Simulation summary

compound	space group	theory	remark	energy of mixing from MgCu2Zn6 and MgAg2Zn6 in the C2/m structure [meV/atom]
MgCuAgZn6	Cm	HISS	doubtful: it includes the strain energy of another functional's geometry	8.130